Simulation summary

- wurtzite GaN (P63mc), Fe on Ga's site next to Si on Ga's site, charge +1, C1 symmetry, local vibrational mode: the highest of 7, mainly a stretch of N-Si: r2SCAN meta-GGA (remark: may lie within the host's longitudinal optical band) squared amplitude of the normalised mass-weighted eigenvector on one N atom at a distance of 1.77 Å from the defect Si 0.60, fractional contribution of the defect's silicon atom to the kinetic energy of the mode 0.22, angle between the c axis and the displacement of the defect Si atom 77 deg
- silicon-I, defect pair of a substitutional indium impurity and fluorine at an interstitial site, charge 0, C1 but nearly Cs symmetry, atom: the defect's F, with 1 Si and 1 In as neighbours: r2SCAN meta-GGA angle at the fluorine atom between its bonds to Si and In 151 deg
- a-InGaZnO<sub>4</sub> cooled at a rate of 270 × 10¹² K/s, O atom (bonded to 2 Ga and 1 Zn; 2.70 Å from the defect) at an O vacancy holding one H (charge +1; as H on metal; the missing O was bonded to 1 In, 1 Ga and 2 Zn; nearest metals Ga at 1.9 Å, In at 2.2 Å, Zn at 2.3 Å, Zn at 2.5 Å and Zn at 3.6 Å): LAK on r2SCAN geometries (remark: such values missed their lab check; a learned potential made the glass; includes a lasting rearrangement of the glass) ¹⁷O C_Q 4.67 MHz
- 2H-tungsten diselenide, chlorine at an interstitial site: HSE06 hybrid DFT (remark: a lower state may be missing; a further charge may be stable; this method missed its lab check) highest stable defect charge state 1 e, lower limit of the stable charge states -1 e
- SiC (silicon carbide) (F-43m, no. 216), substitutional Bi on the Si site at the (111) extrinsic stacking fault, net charge +1 e: r2SCAN meta-GGA (remark: not checked against measurements) dopant segregation energy at the site closest to the fault plane, taken from the side of the polar fault with the lower dopant energy, negative values meaning segregation is favored 0.205 eV, dopant segregation energy at the most favorable site near the fault, taken from the side of the polar fault with the lower dopant energy, negative values meaning segregation is favored 0.055 eV
- Si0.5Ge0.5(100)-(2×1), with one H on each dimer atom, reaction Ge-H* + SiH3Me → Ge-SiH2Me* + H2 (SiH3Me = methylsilane), 1.22 nm² cell: optB88-vdW//r2SCAN+rVV10 (remark: r2SCAN+rVV10 missed its lab check on barriers; one random arrangement of the alloy) activation energy from the adsorbed state 1.79 eV, saddle-point energy relative to the isolated reactants 1.45 eV
- TiN(100) (clean surface), surface Ti atom (bonded to 5 N, and to Cl of the adsorbate; 0.1 Å above the adsorbate-free surface's top heavy atom; one of 2 alike) beside reacted Cl2 (split into 2 × Cl (on Ti)), at a coverage of 0.86/nm²: r2SCAN+rVV10 (remark: other products may be lower) minimum bond distance r<sub>min</sub>(Ti–N) 2.13 Å, length of the longest titanium–nitrogen bond 2.21 Å, d(Ti–Cl_ads) 2.31 Å
- hydroxylated α-Al<sub>2</sub>O<sub>3</sub>(0001) termination with 15.3 μ-OH/nm², C atom (in a molecule with no bond to the surface; bonded to O and 2 C; one of 2 alike) of intact adsorbed acetylacetone (enol), at a coverage of 0.73/nm²: r2SCAN ΔSCF on r2SCAN+rVV10 geometries (remark: not checked against measurements) initial-state part of the C 1s shift (relative to C bonded to O and 2 C in gaseous Hacac, 1.25, 1.43 and 1.50 Å from its heavy neighbours) 0.11 eV
- amorphous In-Ga oxide (In:Ga = 3:1), metal atom (of those within 4 Å) whose 1s level changes most at interstitial H (charge +1): LAK ΔSCF on r2SCAN geometries (remark: not checked against measurements; a learned potential made the glass; some sites aren't minima in HSE06; some sites include a lasting rearrangement of the glass) 1σ of the Ga 2p CLS (N = 4 sites with Ga as that atom) 0.19 eV
- Lu_Al substitutional defect at the 180° DW on (10-10) in wz-AlN, zigzag-type IDB*, defect charge state 0, defect coverage of one per 93 Å² of wall, planar wall displacement: r2SCAN on r2SCAN+rVV10 geometries (remark: not checked against measurements) activation energy of the single wall step that crosses the defect, taken in the easier direction 3.224 eV, activation energy for the domain wall to step through the defect (harder direction) 3.318 eV, highest overall energy barrier for domain-wall motion past the defect in the easier direction 3.298 eV, overall barrier to wall passage through the defect, higher-barrier direction 3.323 eV, domain-wall motion barrier without the defect, for the same wall area 3.110 eV
- dissociative ionization of gaseous Ag(O<sub>2</sub>CH) by electron impact yielding Ag⁺ + O<sub>2</sub>CH + 2 e⁻: ωB97M-V//ωB97X-D3(BJ) (remark: not checked against measurements) thermochemical onset at 0 K 10.55 eV
- wurtzite AlN with 33.3% Gd on the cation sublattice, (0001)-oriented film at +1% epitaxial strain, biaxial, one Al<sub>32</sub>Gd<sub>16</sub>N<sub>48</sub> special quasirandom structure, uniform switching through the hexagonal layered (h-BN-type) phase: r2SCAN+rVV10 switched charge density along c divided by two (P<sub>s</sub>) 103.0 μC cm⁻², average displacement of the anions with respect to the cations 1.099 Å, path-averaged effective charge of an anion -3.01 e
- breakup of the gaseous Fe(CO)⁺ ion into a singly charged iron cation and neutral CO: ωB97M-V//ωB97X-D3(BJ) (remark: not checked against measurements; unsure, as CCSD(T) disagrees; a ground state's spin is unsure) energy of dissociation at 0 K 1.67 eV
- B2 AuMg: RPBE (remark: not checked against measurements) electron-phonon coupling constant λ 0.386, transport EPC constant λ<sub>tr</sub> 0.401, ω<sub>log</sub> 7.96 meV
- gaseous SiH3Ph⁺, doublet, cation of: phenylsilane: ωB97X-D3(BJ) ZPE correction 3.104 eV
- aqueous conversion of [CrCl(H2O)4]⁺ (square pyramidal, quintet) to [CrCl(H2O)5]⁺ (octahedral, quintet), water in the balanced reaction taken as liquid: ωB97M-V/SMD//B3LYP-D4 with 12 explicit outer waters and a learned potential's vibrations (remark: not checked against measurements; unsure by about 10 kJ/mol) standard Gibbs free energy change at 25 °C 6.0 kJ/mol
- interstitial O<sub>2</sub> molecule in amorphous In-Ga-Zn oxide (In:Ga:Zn = 1:3:6), site: beside a void, species at charge 0: triplet O<sub>2</sub>, metal bonds: Zn at 2.32 Å for one O, none for the other O: DD-PBE0 (remark: a learned potential made the glass; not checked against measurements, and a related check on crystals missed; one site in one model; includes a lasting rearrangement of the glass) (0/2-) charge transition level below the CBM 1.40 eV, (-/2-) charge transition level below the CBM 1.15 eV
- Ti(C<sub>2</sub>H<sub>5</sub>)F<sub>3</sub>(ads) → Ti(C<sub>2</sub>H<sub>4</sub>)F<sub>3</sub>(ads) + H(ads) on Al-terminated Al<sub>3</sub>Ti(110): harmonic transition-state theory on rev-vdW-DF2 (remark: this method missed its lab check on barriers; the barrier may be too low, as DFT didn't follow the whole path) log10 of the forward rate coefficient in s⁻¹ at 200 °C 6.0, log10 of the forward rate coefficient in s⁻¹ at 300 °C 7.2, log10 of the forward rate coefficient in s⁻¹ at 400 °C 8.1, base-10 logarithm of the per-site reverse rate constant in s⁻¹ at 300 °C and unit coverages 10.4
- Al<sub>3</sub>Zr<sub>4</sub> (P6/mmm, no. 191), 0.2 at.% Zr-rich: r2SCAN + transition-state theory with r2SCAN vibrations (remark: this method missed its lab check on diffusion in compounds; leaves out a mechanism that could be faster; uses lower magnetic states in which it wasn't relaxed; a lower path may exist) activation energy for net-transport (non-tracer) diffusion of whole formula units in the basal plane at 300 °C 2.44 eV, log10 of the mass-transport (not tracer) diffusion coefficient of whole formula units in cm²/s at 100 °C in the basal plane -38.7, log10 of the mass-transport (not tracer) diffusion coefficient of whole formula units in cm²/s at 300 °C in the basal plane -27.2, log10 of the mass-transport (not tracer) diffusion coefficient of whole formula units in cm²/s at 400 °C in the basal plane -24.0, frequency factor for net diffusion of entire formula units perpendicular to the c axis (not tracer diffusion) 2e-06 cm²/s, activation volume of the effective mass-transport diffusion coefficient of complete formula units, non-tracer, ⊥ c 0.65 atomic volumes
- amorphous SiO2 with 4.1 OH per nm², reaction O-H* + MoCl5 → O-MoCl4* + HCl at a full inhibitor layer of acetic acid (bound by AcOH + OH* → C2H3O2* + H2O; 3.4 per nm²), less one molecule per cell,, 1.45 nm² cell: r2SCAN+rVV10 (remark: one patch of a glass that a learned potential made; the slab has a lower form) reacting H–Cl bond distance at the saddle point 1.45 Å, reacting Mo–O bond distance at the saddle point 2.04 Å, reacting O–H bond distance at the saddle point 1.38 Å, reacting Mo–Cl bond distance at the saddle point 2.74 Å
- bare Au(111) substrate, ordered monolayer of the thiol C7H8S (R-SH → RS* + ½ H2, R = benzyl), 3.43 × 10¹⁴ molecules/cm², 1 per cell: rev-vdW-DF2 (remark: without the metal adatoms that real thiolates bind; without the herringbone reconstruction) mean number of adsorbate–substrate bonds 2 per molecule, average S(molecule)–Au(surface) bond distance 2.46 Å
- gaseous Sc(vinyl)3: PBE0-D3(BJ) Sc-C internuclear separation (center-ligand) 2.141 Å, q(Sc) of the central atom, IAO 1.23 e, Bader partial charge on the Sc centre 1.88 e
- thermal ALD of Ru on Ru(10-15) from Ru(acac)2(CO)2, then SiH4, doses: 10 Pa for 2 s then 100 Pa for 10 s, with 5 s purges, acac: acetylacetonate: a mean-field microkinetic model on rev-vdW-DF2 (worse than guessing on published processes) (remark: this model missed its lab check; every site acts as a step edge in the model; the precursor already loosens a ligand as it lands; the model has no sink for the precursor's carbon, so any that stays limits growth; saturation is unsure, as dense layers rebuild the surface; no growth of Ru, with solid Ru2Si3 favoured; that may be false, as this functional puts deposition too far uphill) net GPC (Ru, 200 °C) 0.00 atoms/nm², net GPC (Ru, 300 °C) 0.00 atoms/nm², net GPC (Ru, 400 °C) 0.00 atoms/nm²
- an extra H atom in amorphous Ir45Ta55, in one cell, at the most stable site, with nearby atoms Ta 1.95, Ta 1.95, Ta 1.98 Å away: r2SCAN meta-GGA (remark: a learned potential made the glass) H Bader charge -0.58 e, approximate partial volume of H 1.8 Å^3, max. displacement u<sub>max</sub> of the host atoms (reached by Ta) 0.10 Å
- vitreous Si<sub>4</sub>O<sub>5</sub>N<sub>2</sub>, one NO molecule, bottleneck of one simulation cell, ring of 7 Si + 2 N + 5 O, centred 1.81 Å from the closest atom of the pristine glass, closest contact N···O 2.17 Å: PBE0-D3(BJ) on r2SCAN+rVV10 geometries (remark: not checked against measurements; a learned potential made the glass; the search can miss sites where the gas takes an electron or reacts) energy barrier for permeation from the gas phase to the highest saddle point on the most favourable path through the glass 2.17 eV, percolation barrier for diffusion through the glass, measured from the deepest site 2.38 eV
- amorphous In-Ga-Zn oxide (In:Ga:Zn = 3:1:1), O vacancy (charge +1; the missing O was bonded to 3 In and 1 Zn; nearest metals In at 2.1 Å, In at 2.3 Å, Zn at 2.6 Å, In at 2.7 Å and Zn at 2.9 Å): HSE06 hybrid DFT (remark: not checked against measurements; a learned potential made the glass; it may ionize in a larger cell) E<sub>q</sub> − ½(E_(q−1) + E_(q+1)) (> 0: charge state q never stable) 0.03 eV
- isolated system of one neutral vanadium atom and one neutral antimony atom, lowest-energy electronic state found: scalar-relativistic r2SCAN gap from the lowest to the next electron configuration found with the atoms 1.4 Å apart 0.35 eV, gap from the lowest to the next electron configuration found with the atoms 1.6 Å apart 0.72 eV, gap from the lowest to the next electron configuration found with the atoms 1.8 Å apart 0.03 eV, gap from the lowest to the next electron configuration found with the atoms 2 Å apart 0.52 eV, gap from the lowest to the next electron configuration found with the atoms 2.2 Å apart 0.66 eV, gap from the lowest to the next electron configuration found with the atoms 2.4 Å apart 0.54 eV
- perovskite BaTiO3 with 1 Y for Ti and 1 Nb for Ti in 8 formula units, lowest arrangement found, stress-free, space group Cm, pseudocubic axes a ≤ b ≤ c: r2SCAN+rVV10 (remark: not checked against measurements; the cell is polar, so this may be a frozen ferroelectric's response; includes local shifts around the defects) ionic contribution to the polarization based on formal charges 25.1 μC cm⁻²
- O* on Si-terminated CoSi<sub>2</sub>(111) with CO* preadsorbed at a coverage of 3.6 nm⁻², A = 1.12 nm²: optB88-vdW//rev-vdW-DF2 (remark: the same calculation in rev-vdW-DF2 missed its lab check on clean surfaces) ΔE<sub>form</sub> (ref. H<sub>2</sub>O(g) and H<sub>2</sub>(g)) -0.23 eV, change in adsorption energy relative to the clean surface (positive = weaker binding) 0.01 eV
- an adatom of O on free-standing monolayer MoS2 (2H) under 4% biaxial tension: rev-vdW-DF2 stable charge state at midgap Fermi level 0.00 e
- gas-phase dissociation Rh(acac)(CO)⁺ → Rh(acac) + CO⁺, acac: acetylacetonato: ωB97M-V//ωB97X-D3(BJ) (remark: not checked against measurements; a ground state's spin is unsure; spin-contaminated) energy of dissociation at 0 K 8.77 eV
- an isolated pair of neutral Cs and Ir atoms, lowest electronic state found, head-on collision, by centre-of-mass energy: scalar-relativistic CCSD(T) (remark: not checked against measurements; lacks spin-orbit coupling, which matters here) minimum interatomic separation R<sub>min</sub> in a collision at 1 eV 1.993 Å, minimum interatomic separation R<sub>min</sub> in a collision at 3 eV 1.895 Å, minimum interatomic separation R<sub>min</sub> in a collision at 10 eV 1.727 Å, minimum interatomic separation R<sub>min</sub> in a collision at 30 eV 1.524 Å, minimum interatomic separation R<sub>min</sub> in a collision at 100 eV 1.268 Å